When GaBN2 (P-6m2) (at 3 GPa) is calculated with rev-vdW-DF2, the calculated band gap Eg is 0.96 eV.

When Ag2GaBiGeO6 (C2) is calculated with mBEEF (remark: doubtful: it includes the strain energy of another functional's geometry), the enthalpy of formation is -1.22 eV per atom.

When LaGa (Pm-3m) is calculated with DFT-PBEsol, the density of states N(E) averaged over approximately EF ± 0.2 eV is 0.657 states/eV per atom and the Fermi velocity averaged over the Fermi surface is 3.480 10⁵ m/s.

We ran DFT-HSE06 on Y3Zn2Ga (P-3m1) (remark: without LO-TO splitting) and found that its highest-frequency Γ mode without LO–TO splitting is 170 cm^-1.

When MnCo2In (Fm-3m) is calculated with WC, the net magnetization is 1.13 μB/atom.

When Al5As2Sb3 (R3m) is calculated with vdW-DF-cx, the mean atomic volume is 27.2 Å^3/atom.

We ran DFT-PBEsol on MnCo2B4 (Immm) (up-down-up-down spin configuration) and found that its net magnetization is 0.00 μB/atom.

We ran PBEsol+SOC on SnTe (F-43m) (remark: doubtful: it includes the strain energy of another functional's geometry) and found that its energy per atom referenced to the I4/mmm structure is 269.4 meV per atom.